Computed values

## F on N's site with added H near the interface of Si3N4 on the polar faces of GaN, 6.1 Å into the GaN from interface 1, the Ga face, (0001), of GaN against Si3N4
r2SCAN results
remark: one site in one model; the same calculation in HSE06 missed its lab check
transition level above valence band of GaN (+3/+1): 1.05 eV

## nitrogen dangling bond with three Ga neighbours plus an added F atom, near the interface of an Al2O3 on GaN(0001) stack, 1.3 Å from the Al2O3/N-face GaN(000-1) interface (interface 2), on the GaN side
r2SCAN results
remark: one site in one model; a lower structure may be missing; the passivant doesn't stay bonded at the defect; the defect moves or rebonds away from this site; its depth differs with its charge; the same calculation in HSE06 missed its lab check
transition level above valence band of GaN (-1/-2): 1.44 eV

## V_N near the SiO2/GaN interface on the polar faces of GaN, GaN (000-1) N-face against SiO2, interface 2, 5.9 Å into GaN, site bonded to 4 Ga
HSE06 results
remark: one site in one model; not converged with the cell's size; this method missed its lab check
transition level above valence band of GaN (+3/+1): 0.50 eV
transition level below conduction band of GaN (+3/+1): 2.71 eV
transition level above valence band of amorphous SiO2 (+3/+1): 1.58 eV
transition level below conduction band of amorphous SiO2 (+3/+1): 5.89 eV

## O interstitial near the HfO2/GaN(0001) interface, 5.4 Å into the GaN from interface 2, the N face, (000-1), of GaN against HfO2, bonded to 4 Ga at charge +2, bonded to 2 Ga + 1 N at charge 0
HISS results
remark: one site in one model; includes a wider rearrangement of the stack; the defect moves or rebonds away from this site; the same calculation in HSE06 missed its lab check
transition level above valence band of GaN (+2/0): 1.84 eV